We ran optB88-vdW//r2SCAN+rVV10 on the reaction C5H13O2Si* + H2O → C5H14O3Si + H* at a full inhibitor layer of trimethoxy(propyl)silane (bound by Si(nPr)(OMe)3 → SiC5H13O2* + CH3O*; 1.7 per nm²) on bare TiN(100) (1.78 nm² cell) (remark: r2SCAN+rVV10 missed its lab check on layers' densities and losses; its electronic state is in doubt; other bonds change too) and found that its reaction energy (from the separated reactants to the adsorbed products) is 0.05 eV and its desorption energy of the gaseous product is 1.31 eV.

We ran rev-vdW-DF2//r2SCAN+rVV10 on the reaction SnCl4 → SnCl3* + Cl* (opening one of the surface's Si-Si bonds) on Cl-capped silicon (100)-(2×1) surface, one Cl on each atom of the dimers (supercell area of 1.18 nm²) (remark: not checked against measurements) and found that its reaction energy (from the separated reactants to the adsorbed products) is 1.06 eV.